Simulation summary

Si4O5N2 (amorphous), reaction Si-N + H2 → Si-H + H-N of one molecule with one Si-N bond, at one 1.84 Å bond picked for a low transition state and for a low product, with the attacked Si bonded to 3 O and 1 N, and the leaving N to 3 Si at angles of 110° and 142° to the bond
functional: PBE0-D3(BJ) on r²SCAN+rVV10 geometries
remark: a learned potential made the glass
calculated Γ-point band gap of the cell before the molecule is introduced: 6.07 eV
calculated cell bandgap at the Γ point with the molecule adjacent, prior to reaction: 6.16 eV
calculated transition-state band gap at Γ: 5.48 eV
calculated Γ-point band gap of the product supercell: 6.46 eV

Al2SiO5 (amorphous), reaction Si-O + HCl → Si-Cl + H-O of one molecule with one Si-O bond, at one 1.61 Å bond picked for a low product, with the attacked Si bonded to 4 O, and the leaving O to 1 Si and 1 Al at an angle of 113° to the bond
functional: PBE0-D3(BJ) on r²SCAN+rVV10 geometries
remark: a learned potential made the glass
calculated Γ-point band gap of the cell before the molecule is introduced: 6.62 eV